Simulation summary

At the r²SCAN+rVV10 level, SrMg<sub>2</sub>Br<sub>6</sub> (strontium magnesium bromide) (space group P-31m, No. 162) shows a size of the Mg NMR quadrupolar coupling C<sub>Q</sub> of 0.098 MHz, a highest ν<sub>NQR</sub>(Mg) of 0.030 MHz, a zz component of the Br electric-field-gradient tensor in its principal axis system of -13.7 ×10²¹ V/m², an asymmetry parameter of the electric field gradient at Br of 0.14, a size of the Br NMR quadrupolar coupling C<sub>Q</sub> of 102 MHz and a highest ν<sub>NQR</sub>(Br) of 51.2 MHz.